Calculated properties

DFT-PBEsol predicts that GaVO<sub>4</sub> (gallium vanadate) (space group Cmcm) has a hole mass (harmonic mean over directions) of 1.758 m_e, a shear modulus (Hill average) of 57.87 GPa, a Young's modulus (Hill average) of 146.2 GPa, a highest zone-centre vibration of the computed cell of 950.9 cm⁻¹, a Poisson's ratio (Hill average) of 0.263 and a longitudinal speed of sound in a polycrystal of 6.372 km/s.

DFT-r2SCAN predicts that Rb<sub>4</sub>MgP<sub>2</sub> (space group R-3m) has a hole mass (harmonic mean over directions) of 2.450 m_e.

DFT-PBEsol gives ZnSnCl<sub>6</sub> (space group R-3) a hole mass (harmonic mean over directions) of 0.939 m_e, a shear modulus (Hill average) of 18.10 GPa, a Young's modulus (Hill average) of 44.97 GPa, an elastic constant C11 of 45.48 GPa and an elastic constant C12 of 11.36 GPa.

DFT-r2SCAN predicts that BeCu2SiTe4 (space group I-4) has a hole mass (harmonic mean over directions) of 0.243 m_e.

TASK predicts that GaAl<sub>3</sub>SbAs<sub>3</sub> (space group P3m1) has a hole mass (harmonic mean over directions) of 0.283 m_e.

DFT (LDA) gives MgZnAsI (space group R-3m) a hole mass (harmonic mean over directions) of 0.221 m_e.

PBEsol+D3(BJ) predicts that Al<sub>4</sub>As<sub>3</sub>Sb (space group P3m1) has a hole mass (harmonic mean over directions) of 0.270 m_e.

TASK gives Cs2AuAs (space group Cmcm) a hole mass (harmonic mean over directions) of 1.260 m_e.